{"formula": "α-CsCl", "sg": "Pm-3m", "xc": "r²SCANh", "B_0 [GPa]": 18, "experimental value": "bulk modulus = 18 GPa (cubic, polycrystal, 293 K)"}